DFT results

Y3Zn2Si (P4/mmm)
functional: SevenNet-0 (machine-learned potential)
volume: 22 Å³ per atom